First-principles data

At the r2SCAN meta-GGA level, the (011) facet of FeVO₄-II shows an ionization energy of 7.59 eV.